[rev-vdW-DF2] the reaction MoF4* → MoF3* + F* on Mo/Si-terminated tetragonal MoSi2(110): stretched Mo-F bond length in the TS geometry (bond breaking) = 2.34 Å, TS imaginary mode frequency with a frozen slab (absolute value) = 154 cm-1, net atomic Bader charges summed over the adsorbate in the transition state = -1.18 e, zero-point energy contribution to the forward activation barrier = -0.02 eV
[rev-vdW-DF2] reaction MoF* + H* → Mo* + HF* on Mo/N-terminated β-Mo2N(001) (remark: the saddle is only one stage's, and another may be higher; DFT didn't follow the whole path): stretched Mo-F bond length in the TS geometry (bond breaking) = 3.84 Å, r(F···H) of the newly forming bond in the transition structure = 0.96 Å, TS imaginary mode frequency with a frozen slab (absolute value) = 47 cm-1, net atomic Bader charges summed over the adsorbate in the transition state = -0.12 e, zero-point energy contribution to the forward activation barrier = 0.11 eV
[rev-vdW-DF2] MoF6(a) + Si(a) → MoF5(a) + SiF(a) on Mo3Si(110) (Si-terminated): stretched Mo-F bond length in the TS geometry (bond breaking) = 2.15 Å, r(F···Si) of the newly forming bond in the transition structure = 2.27 Å, TS imaginary mode frequency with a frozen slab (absolute value) = 134 cm-1, net atomic Bader charges summed over the adsorbate in the transition state = -1.26 e, zero-point energy contribution to the forward activation barrier = 0.00 eV
[rev-vdW-DF2] elementary step MoF2* + H* → MoF* + HF* on Mo(110) (remark: a lower path, on which other bonds change too, may exist): stretched Mo-F bond length in the TS geometry (bond breaking) = 3.37 Å, r(F···H) of the newly forming bond in the transition structure = 0.97 Å, TS imaginary mode frequency with a frozen slab (absolute value) = 64 cm-1, net atomic Bader charges summed over the adsorbate in the transition state = -0.52 e, zero-point energy contribution to the forward activation barrier = 0.03 eV
[rev-vdW-DF2] the reaction MoF3* → MoF2* + F* on Si-terminated Mo5Si3(110): stretched Mo-F bond length in the TS geometry (bond breaking) = 2.38 Å, TS imaginary mode frequency with a frozen slab (absolute value) = 161 cm-1, net atomic Bader charges summed over the adsorbate in the transition state = -0.82 e, zero-point energy contribution to the forward activation barrier = -0.02 eV